DFT results

[PBEsol on r2SCAN+rVV10 geometries] ferroelectric Pca2_1 Hf0.5Zr0.5O2(001) film sandwiched between Ti-terminated TiC(111) electrodes under short-circuit conditions, 8 cation planes thick, ordered alloy, rock-salt TiC strained to fit the film, abrupt single-domain model, polarization counted from cubic fluorite, polarized from bottom to top, with one O moved from the film's outermost layer into the electrode at the top interface, one per 79 Å², neutral cell (remark: the same calculation in r2SCAN+rVV10 missed its lab check; an electrode reconstructed; the defect may be spread over several sites; the film became distorted at an interface): E(O moved into electrode) − E(O on its original site) = 0.40 eV
[PBEsol with a finer k-mesh on r2SCAN+rVV10 geometries] a shorted capacitor of polar (Pca21) HfO2 (001) between Rh(110) electrodes, 8 cation planes thick, fcc Rh strained to fit the film, abrupt single-domain model, polarization counted from cubic fluorite, polarized from bottom to top, with one O moved from the film's outermost layer into the electrode at the top interface, one per 79 Å², neutral cell (remark: the same calculation in r2SCAN+rVV10 missed its lab check; includes a slide or shear of the stack): E(O moved into electrode) − E(O on its original site) = 3.75 eV
[RPBE on r2SCAN+rVV10 geometries] shorted metal-ferroelectric-metal structure of Pca2_1 Hf0.5Zr0.5O2(001) with Au(111) as top and bottom electrodes, 8 cation planes thick, ordered alloy, fcc Au strained to fit the film, abrupt single-domain model, polarization counted from cubic fluorite, polarized from bottom to top, with one O moved from the film's outermost layer into the electrode at the bottom interface, one per 79 Å², neutral cell (remark: the same calculation in r2SCAN+rVV10 missed its lab check; an electrode reconstructed; includes a change in the film far from the defect): E(O moved into electrode) − E(O on its original site) = 3.74 eV
[PBEsol on r2SCAN+rVV10 geometries] shorted metal-ferroelectric-metal structure of Pca2_1 Hf0.5Zr0.5O2(001) with Pd(110) as top and bottom electrodes, 8 cation planes thick, ordered alloy, fcc Pd strained to fit the film, abrupt single-domain model, polarization counted from cubic fluorite, polarized from bottom to top, with one O moved from the film's outermost layer into the electrode at the bottom interface, one per 79 Å², neutral cell (remark: the same calculation in r2SCAN+rVV10 missed its lab check; an electrode reconstructed; the defect may be spread over several sites; includes a slide or shear of the stack): E(O moved into electrode) − E(O on its original site) = 2.51 eV
[LDA on r2SCAN+rVV10 geometries] a shorted capacitor of polar (Pca21) HfO2 (001) between NiSi2(110) electrodes, 8 cation planes thick, fluorite-type NiSi2 strained to fit the film, abrupt single-domain model, polarization counted from cubic fluorite, polarized from bottom to top, with one O moved from the film's outermost layer into the electrode at the bottom interface, one per 79 Å², neutral cell (remark: the same calculation in r2SCAN+rVV10 missed its lab check): E(O moved into electrode) − E(O on its original site) = 2.52 eV
[RPBE on r2SCAN+rVV10 geometries] shorted metal-ferroelectric-metal structure of Pca2_1 ZrO2(001) with Mo(110) as top and bottom electrodes, 8 cation planes thick, bcc Mo strained to fit the film, abrupt single-domain model, polarization counted from cubic fluorite, polarized from bottom to top, with one O moved from the film's outermost layer into the electrode at the top interface, one per 80 Å², neutral cell (remark: the same calculation in r2SCAN+rVV10 missed its lab check): E(O moved into electrode) − E(O on its original site) = 2.44 eV
[r2SCAN+rVV10] ferroelectric Pca2_1 Hf0.5Zr0.5O2(001) film sandwiched between O-terminated RuO2(100) electrodes under short-circuit conditions, 8 cation planes thick, ordered alloy, rutile RuO2 strained to fit the film, abrupt single-domain model, polarization counted from cubic fluorite, polarized from bottom to top, with one O moved from the film's outermost layer into the electrode at the top interface, one per 79 Å², neutral cell (remark: this method missed its lab check; the film became distorted at an interface): E(O moved into electrode) − E(O on its original site) = 4.96 eV
[PBEsol on r2SCAN+rVV10 geometries] a shorted capacitor of polar (Pca21) ZrO2 (001) between Co-ended CoSi2(001) electrodes, 8 cation planes thick, fluorite-type CoSi2 strained to fit the film, abrupt single-domain model, polarization counted from cubic fluorite, polarized from bottom to top, with one O moved from the film's outermost layer into the electrode at the bottom interface, one per 53 Å², neutral cell (remark: the same calculation in r2SCAN+rVV10 missed its lab check): E(O moved into electrode) − E(O on its original site) = 2.33 eV